Computed values

DFT-PBE gives Nb2RuH2 (space group I4/mmm) a net magnetization of 0.00 μB per atom. PBEsol, harmonic predicts that CsCl-type LiAg (space group Pm-3m) has a lowest zone-centre optic phonon wavenumber calculated with PBEsol (negative when imaginary) of 338 cm-1, a highest Γ-point phonon frequency without LO-TO splitting (PBEsol) of 338 cm-1, a lowest phonon frequency at cell-doubling q-points (PBEsol, negative if imaginary) of 40 cm-1, a largest imaginary phonon frequency from PBEsol (shown as negative, 0 if none) of 0 cm-1, a PBEsol highest phonon frequency ω_max of 389 cm-1 and an average phonon frequency (PBEsol) of 210 cm-1. DFT-r2SCAN predicts that spinel CdAl2O4 (temperature: 600, carriers: holes, doping: 19) has a longitudinal modulus M passed to AMSET of 291 GPa. DFT-r2SCAN gives intermetallic LiPtBe2 (space group Fm-3m) a r2SCAN logarithmically averaged phonon energy ħω_log of 20.2 meV, a r2SCAN London penetration depth λ_L in the clean limit of 29 nm, a ξ_0 (clean limit, r2SCAN) of 239 nm, a Fermi-surface variation of the superconducting energy gap Δ calculated with r2SCAN of 33 % and a r2SCAN-calculated λ × mean-squared phonon energy of 698 meV².